DFT results

Compound; Case; Theory; Remark; Result
unsupported 6-cation-layer (100) slab cleaved from ferroelectric o-Hf0.5Zr0.5O2 (Pca21); polar axis c, Hf and Zr in alternate planes, with 2 HCl taken up on each face per 26 Å² cell; r2SCAN+rVV10; "not checked against measurements; sensitive to the arrangement of H; the k-mesh can miss a band edge"; "ionization potential of the positively poled surface 7.73 eV; ionisation energy I of the surface with negative bound charge 7.97 eV; EA (positive polar face) 4.20 eV; electron affinity (negative polarization face) 4.44 eV; calculated E_gap (counting any surface states) 3.5 eV"
free-standing (001) slab of tetragonal (P42/nmc) HfO2 with 2 cation layers; indexed on a 3.6 × 3.6 × 5.2 Å cell, bare, held to its symmetry; one-shot HSE06 on r2SCAN+rVV10 orbitals and geometries; "this method missed its lab check; keeps its phase only while its symmetry is held; the k-mesh can miss a band edge"; mean bulk-based ionization potential (IP) of the top and bottom surfaces 8.35 eV
unsupported (011) nanosheet comprising 8 cationic layers of m-ZrO2 (P21/c); 2×1 cell, bare; r2SCAN+rVV10; "the same calculation in HSE06 missed its lab check; the k-mesh can miss a band edge"; mean bulk-based ionization potential (IP) of the top and bottom surfaces 6.29 eV